Q: What does DFT (r2SCAN) give for TaSi4C5 (No. 156)?
A: The density of states within about 0.2 eV of the Fermi level is 0.259 states/eV per atom.

Task: estimate the DFT (PBEsol) result for BaSrMnZn2As2O2 (No. 107) (+1% biaxial strain in the (001) plane).
Answer: density of states within about 0.2 eV of the Fermi level 0.343 states/eV per atom, spin polarisation near the Fermi level -71.81 %, largest spin moment on one atom 4.035 μB, energy relative to the unstrained cell 1.356 meV/atom and mean in-plane stress, positive in tension 1.143 GPa

Q: What does DFT (r2SCAN) give for Mg7Sn (Fm-3m) (+1% biaxial strain in the (001) plane)?
A: The density of states within about 0.2 eV of the Fermi level is 0.363 states/eV per atom, the energy relative to the unstrained cell is 1.064 meV/atom and the mean in-plane stress, positive in tension is 0.683 GPa.

Task: estimate the DFT (r2SCAN) result for Cu2Ni3Sn2 (No. 8) (+1.5% shear strain between [100] and [010]).
Answer: density of states within about 0.2 eV of the Fermi level 0.613 states/eV per atom, energy relative to the unstrained cell 0.248 meV/atom and shear stress 0.360 GPa

Task: estimate the r²SCAN+rVV10 result for alpha-TiCl3 (No. 148) (on the lattice of VCl3).
Answer: density of states within about 0.2 eV of the Fermi level 0.706 states/eV per atom, spin polarisation near the Fermi level 100 % and largest spin moment on one atom 0.866 μB

Task: estimate the OFR2 result for Pd3Ag2Sb (No. 65).
Answer: density of states within about 0.2 eV of the Fermi level 0.436 states/eV per atom

Task: estimate the DFT (PBEsol) result for NiAs-type PtSn (+1.2% shear strain between [11-20] and [1-100]).
Answer: density of states within about 0.2 eV of the Fermi level 0.367 states/eV per atom, mean Fermi velocity 9.673 10⁵ m/s, energy relative to the unstrained cell 0.180 meV/atom and shear stress 0.261 GPa

Task: estimate the r²SCAN+D3(BJ) result for In3GaAs4 (No. 139).
Answer: density of states within about 0.2 eV of the Fermi level 0.537 states/eV per atom